First-principles data

initially bare Ru(10-10), after adsorbing 2.2 H per nm² (0.92 nm² cell) was studied in r2SCAN+rVV10 (remark: from a provisional projection; its electronic state is in doubt; r2SCAN+rVV10's magnetism here may be an artefact), where its ICOHP_avg,before of retained Ru–Ru back bonds for surface Ru that ends up bonded to 1 added H equals -1.64 eV and its mean ICOHP of the intact Ru–Ru back bonds after modification, for surface Ru bonded to 1 added H equals -1.55 eV.